Calculated properties

Formula; Symmetry; System; Functional; Average distance from the dopant site to its 4 nearest neighbors [Å]; Relative variation of the volume per atom [%]
monoclinic ZrO2; P21/c; Cl substituting for O (4-fold site), 1 in 16; DFT (PBE); 2.595; 4.163